r2SCAN meta-GGA run on orthorhombic Tb2TiO5 finished: nearest-neighbour bond length d(Ti–O) = 1.77 Å, nearest-neighbour bond length d(Tb–O) = 2.28 Å
r2SCAN meta-GGA run on Ba4OF6 [P4_2/nmc] finished: nearest-neighbour bond length d(Ba–O) = 2.56 Å, nearest-neighbour bond length d(Ba–F) = 2.62 Å
r²SCAN+U+rVV10 run on Al2VCl8 [C2/c] finished: nearest-neighbour bond length d(Al–Cl) = 2.09 Å, nearest-neighbour bond length d(V–Cl) = 2.50 Å
r²SCAN+rVV10 run on Na2Bi8Se13 [C2/m] finished: nearest-neighbour bond length d(Bi–Se) = 2.71 Å, nearest-neighbour bond length d(Na–Se) = 3.03 Å
r2SCAN meta-GGA run on Ba3Dy4O9 [R32] finished: nearest-neighbour bond length d(Dy–O) = 2.21 Å, nearest-neighbour bond length d(Ba–O) = 2.65 Å
r²SCAN+rVV10 run on Nb3Se2 [I4/mmm] finished: nearest-neighbour bond length d(Nb–Se) = 2.69 Å
r2SCAN meta-GGA run on ScZrN [P-6m2] finished: nearest-neighbour bond length d(Sc–N) = 2.17 Å, nearest-neighbour bond length d(Zr–N) = 2.32 Å, closest Zr–Zr contact distance = 3.19 Å
r2SCAN meta-GGA run on KY(NH2)4 [C2/c] finished: nearest-neighbour bond length d(N–H) = 1.02 Å, nearest-neighbour bond length d(Y–N) = 2.35 Å, nearest-neighbour bond length d(K–N) = 2.87 Å
r2SCAN meta-GGA run on AgIn5S8 [F-43m] finished: nearest-neighbour bond length d(Ag–S) = 2.50 Å, nearest-neighbour bond length d(In–S) = 2.52 Å
r²SCAN+rVV10 run on Cu2GaAlTe4 [I-4] finished: nearest-neighbour bond length d(Cu–Te) = 2.56 Å, nearest-neighbour bond length d(Al–Te) = 2.63 Å, nearest-neighbour bond length d(Ga–Te) = 2.64 Å
r2SCAN meta-GGA run on K2NaCuF6 elpasolite finished: nearest-neighbour bond length d(Cu–F) = 1.89 Å, nearest-neighbour bond length d(Na–F) = 2.21 Å, nearest-neighbour bond length d(K–F) = 2.90 Å
r2SCAN meta-GGA run on LuAuGe [P6_3mc] finished: nearest-neighbour bond length d(Au–Ge) = 2.62 Å, nearest-neighbour bond length d(Lu–Au) = 2.92 Å
r²SCAN+rVV10 run on ordered Hg0.2Cd0.8S [R3m] finished: nearest-neighbour bond length d(Cd–S) = 2.53 Å, nearest-neighbour bond length d(Hg–S) = 2.55 Å
r2SCAN meta-GGA run on Ga2TiO5 [C2/c] finished: nearest-neighbour bond length d(Ga–O) = 1.86 Å, nearest-neighbour bond length d(Ti–O) = 1.93 Å
r²SCAN+rVV10 run on SrGaAlTe4 [P4/nbm] finished: nearest-neighbour bond length d(Al–Te) = 2.63 Å, nearest-neighbour bond length d(Ga–Te) = 2.64 Å, nearest-neighbour bond length d(Sr–Te) = 3.49 Å
r²SCAN+U run on Ta2MoO6 [P-31m] finished: nearest-neighbour bond length d(Ta–O) = 2.02 Å, nearest-neighbour bond length d(Mo–O) = 2.16 Å